DFT results

Calculations on Cd2MgCaSe4 (space group P2/m) with DFT-PBEsol yield a lowest optical-branch frequency at the BZ center (negative for an imaginary mode) of 34.81 cm^-1. With DFT (r2SCAN), we obtain for CsZnAs (space group C2/m) (at 2 GPa) a lowest optical-branch frequency at the BZ center (negative for an imaginary mode) of 41.51 cm^-1, an ε_∞ (isotropic average) of 6.629 and a directionally averaged long-wavelength refractive index of 2.575. With PET-OMat-S (machine-learned potential), we obtain for FeSb2 (space group I4/mcm) (on the lattice of FeBi2) a lowest optical-branch frequency at the BZ center (negative for an imaginary mode) of -62.48 cm^-1. With Stillinger-Weber (force field), we obtain for Zn8SeTe7 (space group P-4m2) a lowest optical-branch frequency at the BZ center (negative for an imaginary mode) of 57.80 cm^-1.